Computed values

With PBEsol on HSE06 geometries, we obtain for N on O's site next to N on O's site in rutile SnO2 (space group P42/mnm) (charge -1, spin 1/2, about Cs symmetry, nucleus: Sn with 5 O at 2.05 to 2.08 Å and 1 N at 2.11 Å, 2.11 Å from the atom with the most spin, mean of 2 alike) (remark: the isotropic part lacks core polarization) a Fermi contact term of the ¹¹⁹Sn hyperfine interaction of 317 MHz and an axial component b of the tin-119 hyperfine tensor (A∥ = A_iso + 2b) of 6.64 MHz.

With HSE, we obtain for the V_Ga–Sn_Ga center in β-gallia (charge -1, spin 1/2, on the Ga site with 4 O at a mean 1.84 Å and the Ga site with 4 O at a mean 1.84 Å, about Cs symmetry, nucleus: Sn with 6 O at 2.02 to 2.06 Å, part of the defect, 3.71 Å from the atom with the most spin) (remark: this charge is never the stable one; the isotropic part lacks core polarization) a Fermi contact term of the ¹¹⁹Sn hyperfine interaction of 3.30 MHz and an axial component b of the tin-119 hyperfine tensor (A∥ = A_iso + 2b) of -0.58 MHz.

With PBEsol on HSE06 geometries, we obtain for P on Si's site next to Sn on Si's site in α-quartz SiO2 (space group P3221) (charge 0, spin 1/2, about C1 symmetry, nucleus: Sn with 4 O at 1.96 to 2.17 Å, part of the defect and with the most spin) (remark: the isotropic part lacks core polarization) a Fermi contact term of the ¹¹⁹Sn hyperfine interaction of -15518 MHz and an axial component b of the tin-119 hyperfine tensor (A∥ = A_iso + 2b) of -175 MHz.

Calculations on the Sn_Hf–Al_Hf center in monoclinic hafnium dioxide (space group P2_1/c) (charge 0, spin 1/2, about C1 symmetry, nucleus: Sn with 7 O at 2.03 to 2.37 Å, part of the defect, 2.28 Å from the atom with the most spin) with PBEsol on HSE06 geometries (remark: a lower, rearranged state exists; the isotropic part lacks core polarization) yield a Fermi contact term of the ¹¹⁹Sn hyperfine interaction of 129 MHz and an axial component b of the tin-119 hyperfine tensor (A∥ = A_iso + 2b) of 3.56 MHz.